a-InGaZnO4, Ga atom (bonded to 4 O; 3.88 Å from the defect) at interstitial H (charge -1; as a hydroxyl; nearest metals In at 2.5 Å, In at 2.5 Å, In at 2.6 Å, Zn at 2.9 Å and Ga at 3.1 Å) / r2SCAN meta-GGA (remark: not checked against measurements; a learned potential made the glass; metals trap two of the electrons, and in HSE06 such forms are almost never as stable as charge +1; includes a lasting rearrangement of the glass; without the cell's charged background, about 0.2 eV higher per unit of positive charge; with the core hole its sign may differ) / Ga 1s BE shift (initial state only) vs. mean Ga BE of the defect-free film: -0.18 eV / defect-induced initial-state shift in the Ga 1s binding energy of the same atom: 0.27 eV
a-Ga2O3, Ga atom (bonded to 4 O; 3.99 Å from the defect) at an O vacancy holding two H (charge +2; as one H on metal and a hydroxyl; the missing O was bonded to 4 Ga; nearest metals Ga at 1.8 Å, Ga at 2.1 Å, Ga at 2.2 Å, Ga at 2.4 Å and Ga at 3.3 Å) / r2SCAN meta-GGA (remark: not checked against measurements; a learned potential made the glass; without the cell's charged background, about 0.2 eV higher per unit of positive charge; with the core hole its sign may differ) / Ga 1s BE shift (initial state only) vs. mean Ga BE of the defect-free film: 0.13 eV / defect-induced initial-state shift in the Ga 1s binding energy of the same atom: 0.08 eV